Task: estimate the r²SCAN+rVV10 result for the reaction Al-O + H2 → Al-H + H-O of one molecule with one Al-O bond in Al2O3 with an amorphous structure (attack on the Al of one AlO5 unit, at a 1.83 Å bond selected for a low-lying TS and product, leaving O shared by 3 Al at 118° and 148° to that bond) (remark: this method missed its lab check on reaction energies; a learned potential made the glass; other bonds change too; the search is unsure in glasses with a metal; includes a lasting rearrangement of the glass).
Answer: reaction free energy (25 °C, 1 bar of each gas) 0.96 eV, reaction free energy (400 °C, 1 bar of each gas) 1.47 eV and reaction free energy (900 °C, 1 bar of each gas) 2.15 eV

Q: What does RPBE//rev-vdW-DF2 give for the reaction TaBr5(g) + 9/2 SiH4(g) → TaSi2(s) + 5/2 SiBr2(g) + 9 H2(g) (remark: this method missed its lab check, putting depositions too far uphill)?
A: The ΔE_rxn (electronic) is 2.03 eV, the reaction free energy at 200 °C with each gas at 1 bar is -1.78 eV, the reaction free energy at 300 °C with each gas at 1 bar is -2.49 eV and the reaction free energy at 400 °C with each gas at 1 bar is -3.22 eV.

Q: What does r²SCAN+rVV10 give for polar orthorhombic ZrO2 (space group 29) with cation-site Mg at 3.12% and compensating O vacancies on 1.56% of the O sublattice ((001)-oriented film at +1% biaxial strain, single Zr31MgO63 special quasirandom structure, lowest unconstrained polarization-switching path found for 32 formula units) (remark: not checked against measurements; the path passes a structure below both polar states; its saddle is one of uniform reversal)?
A: The energy barrier for polarization reversal is 27.6 meV per formula unit.

Task: estimate the r²SCAN on HSE06 geometries result for Cu on Hf's site in HfZrO4 (Pc) (polar orthorhombic phase, Hf and Zr in alternate (001) planes, charge +1, spin 2, about C1 symmetry, nucleus: Cu with 6 O at 1.94 to 2.22 Å, part of the defect and with the most spin) (remark: transition-metal guests' couplings missed their lab check; this charge is never the stable one; a lower, rearranged state exists; the orbital term is left out, and may be large).
Answer: ⁶³Cu anisotropic hyperfine constant b (A∥ = a + 2b) 8.19 MHz

Task: estimate the HSE06 on r²SCAN geometries result for Sb_Si at the perfect screw dislocation in Si (Fd-3m, no. 227) (Burgers vector 1/2⟨110⟩, line along ⟨110⟩, core structure: glide set, reconstructed with a double period, one defect per 15.4 Å of line) (remark: not checked against measurements).
Answer: thermodynamically stable defect charge state at the core, midgap Fermi level 1 e and thermodynamically stable defect charge state in bulk, midgap Fermi level 1 e

Task: estimate the r²SCAN result for the (N_C + V_C) complex in 4H-SiC (most stable geometry for each charge state) (remark: its two charges lie on unlike sites or axes; not checked against measurements).
Answer: (+1/0) defect level above the top of the valence band 1.32 eV, pressure derivative of the (+1/0) level position above the valence-band maximum 12 meV/GPa and pressure coefficient of the energy separation from the (+1/0) level up to the CBM -10 meV/GPa

Task: estimate the r²SCAN+rVV10 result for the polar AbA BcB configuration of parallel bilayer MoS2 (stacking listed bottom to top, anions in uppercase, symmetric dual-gate doping, electronic temperature 300 K, fixed atomic positions) (remark: not checked against measurements).
Answer: carrier density in layer 1 from the bottom normalized to the total of 3×10¹³ holes/cm² 0.47, carrier density in layer 2 from the bottom normalized to the total of 3×10¹³ holes/cm² 0.53, carrier density in layer 1 from the bottom normalized to the total of 1×10¹³ holes/cm² 0.47, carrier density in layer 2 from the bottom normalized to the total of 1×10¹³ holes/cm² 0.53, carrier density in layer 1 from the bottom normalized to the total of 0.3×10¹³ holes/cm² 0.47 and carrier density in layer 2 from the bottom normalized to the total of 0.3×10¹³ holes/cm² 0.53

Q: What does RPBE ΔSCF on r²SCAN+rVV10 geometries give for a Cl atom (bonded to Ta of the surface) of reacted SiH2Cl2 (split into ClH2Si (on Ta) and Cl (on Ta)) on distorted cubic TaN(100) without adsorbates (coverage 0.65 × 10¹⁴ cm⁻²) (remark: its lab check passed, but had no case like this; the thin slab distorts; the surface is metastable, as it has a lower form; the slab is probably too thin, so it may be 0.4 eV off; other products may be lower)?
A: The Cl 2p3/2 core-electron binding energy (CEBE) from EF on a scale anchored to one measured line is 198.46 eV.

Q: What does optB88-vdW//r²SCAN+rVV10 give for tetrakis(dimethylamido)hafnium adsorbed on hydroxylated w-ZnO(0001) with 5.6 bridging OH nm⁻² (cell footprint 1.08 nm²) (remark: not checked against measurements; includes a rearrangement of the surface; the polar slab has an unscreened field)?
A: The energy change on adsorption of the intact molecule (negative if bound) is -3.28 eV.

Task: estimate the r²SCAN-D4//ωB97X-D3(BJ) result for the protonolysis reaction Zn(C2H5)2(g) + HI(g) → Zn(C2H5)I(g) + C2H6(g) (remark: the same calculation in ωB97M-V missed its lab check on activation energies).
Answer: ΔH‡ (298 K, singlet path, vs. separated reactants) -4.3 kJ mol⁻¹

Task: estimate the r²SCAN+rVV10 result for RuCpEt(CO)2 adsorbed on amorphous SiO2 with 4.1 OH per nm² (associative (non-dissociative) adsorption at 0.69 nm⁻²) (remark: one small patch, and a learned potential made the glass; the surface is metastable, as it has a lower form).
Answer: E_def(surface) 0.06 eV, E(adsorbate in adsorbed geometry) − E(relaxed free adsorbate) 0.03 eV, adsorbate-slab interaction energy, excluding deformation energies -1.06 eV and ΔEc,nl on adsorption (nonlocal dispersion term) -0.65 eV

Task: estimate the scalar-relativistic PBE0 result for an isolated pair of neutral Xe and Bi atoms (lowest electronic state found, relative to the separate atoms) (remark: not checked against measurements; lacks spin-orbit coupling, which matters here).
Answer: interatomic potential at 1.2 Å 177.7 eV, interatomic potential at 1.3 Å 122.1 eV, interatomic potential at 1.4 Å 85.38 eV, interatomic potential at 1.5 Å 60.38 eV, interatomic potential at 1.6 Å 42.98 eV and interatomic potential at 1.8 Å 21.96 eV

Task: estimate the optB88-vdW on rev-vdW-DF2 geometries result for an ordered monolayer of the amine C8H19N (R-NH2 → RNH2*, R = octyl) on (001) face of bare monoclinic HfO2 (remark: not checked against measurements; a small difference, which magnifies errors; at one density or more, includes a rearrangement of the surface).
Answer: differential reaction energy per molecule from 2.53 to 3.79 molecules/nm² (negative = favorable) -2.2 eV

Task: estimate the CCSD(T)//ωB97X-D3(BJ) result for the gas-phase dissociative ionization e⁻ + Ga(O)Me → GaMe + O⁺ + 2 e⁻ (remark: not checked against measurements).
Answer: reaction threshold energy from thermochemistry at 0 K 17.95 eV

Q: What does GGA-PBEsol give for interstitial Mg (Mg_i) diffusion in bixbyite Y2O3 (path: the lowest for long-range travel, charge +2) (remark: not checked against measurements)?
A: The activation energy for migration is 1.03 eV.

Task: estimate the B2GP-PLYP-D3(BJ)//ωB97X-D3(BJ) result for the reaction GeHF2(g) + e⁻ → GeF2⁺(g) + H(g) + 2e⁻ (remark: not checked against measurements).
Answer: reaction threshold energy from thermochemistry at 0 K 12.47 eV

Q: What does r²SCAN ΔSCF give for an O atom (bonded to 4 Hf at 2.05 to 2.69 Å; 2.1 Å from the defect's centre; 3.4 Å into the amorphous HfO2 from the electrode's outer plane) at an O vacancy (2.2 Å into the amorphous HfO2 from the electrode's outer plane) in a stack of a-HfO2 with Ru(0001) top and bottom electrodes (remark: atoms' shifts narrowly missed their lab check; one small model of the interface; the stack has a lower, rebuilt form; includes a wider rearrangement of the stack)?
A: The ΔEB(O 1s) relative to the same atom in the defect-free system is 0.33 eV.

Q: What does rev-vdW-DF2 give for the reaction C2H4* → 2 CH2* on Sc/Si-terminated ScSi(010) (axes c < a < b) (remark: not checked against measurements; the program warned about an electronic state)?
A: The energy change of the surface reaction, each species adsorbed on its own is 0.83 eV.

Task: estimate the HSE06+rVV10 on r²SCAN+rVV10 geometries result for single Ir atom on freestanding 1H-MoTe2 monolayer with one Te vacancy in the top Te layer (adsorbed from above, 62-atom sheet supercell).
Answer: highest occupied level relative to vacuum on the atom side -5.12 eV and LUMO energy relative to the vacuum level on the atom's side -4.17 eV

Task: estimate the r²SCAN result for an O atom (bonded to 4 In; to 3 In without the defect; 2.97 Å from the defect) at interstitial H (charge -1; as H on metal; nearest metals Zn at 1.8 Å, In at 1.8 Å, In at 2.8 Å, Ga at 2.9 Å and In at 3.0 Å) in amorphous oxide with a metal composition of In:Ga:Zn = 4:1:1 (remark: such values missed their lab check; a learned potential made the glass; usually not the lowest form at this charge).
Answer: ¹⁷O quadrupole coupling C_Q (eQV_zz/h) 5.09 MHz and asymmetry parameter η of the electric field gradient tensor 0.35

Task: estimate the CCSD(T)//ωB97X-D3(BJ) result for the gas-phase dissociation CoCp(CO)2 → Co(CO)2 + Cp (remark: not checked against measurements; some of this molecule's thresholds have a large triples correction).
Answer: dissociation energy at 0 K 4.17 eV

Task: estimate the HSE06 ΔSCF on r²SCAN geometries result for an O atom (of a hydroxyl; neighbours Ga at 1.91 Å (which has 5 O), In at 2.16 Å (6 O); H at 0.979 Å; 0.98 Å from the defect) at interstitial H (charge +1; as a hydroxyl; nearest metals Ga at 2.4 Å, Ga at 2.7 Å, In at 2.7 Å, Zn at 2.8 Å and Ga at 2.9 Å) in amorphous oxide with a metal composition of In:Ga:Zn = 2:3:1 (remark: a learned potential made the glass; without the cell's charged background, about 0.2 eV higher per unit of positive charge).
Answer: ΔBE(O 1s) relative to the O mean in the defect-free film 1.30 eV

Q: What does ωB97M-V//ωB97X-D3(BJ) give for the polar dissociation of an isolated SnF(NH2) molecule to SnF⁺ and NH2⁻ by electron impact (remark: not checked against measurements)?
A: The reaction threshold energy from thermochemistry at 0 K is 9.89 eV.

Task: estimate the LAK on r²SCAN geometries result for an In atom (neighbours O at 2.08, 2.13, 2.13, 2.18, 2.25 and 2.49 Å; nearest metal Zn at 3.09 Å; 5.25 Å from the defect) at an O vacancy (charge +1; the missing O was bonded to 1 In and 2 Zn; nearest metals Zn at 1.8 Å, In at 2.1 Å, Zn at 2.5 Å, In at 3.5 Å and In at 3.5 Å) in non-crystalline In-Zn oxide of metal composition In:Zn = 2:1 (remark: a learned potential made the glass; this form is never the stable one in HSE06).
Answer: Ns↑ − Ns↓ in the atom's PAW sphere 0.001 electrons, p-electron spin moment of the atom within its PAW sphere 0.001 electrons and local d spin magnetization in the PAW sphere 0.000 electrons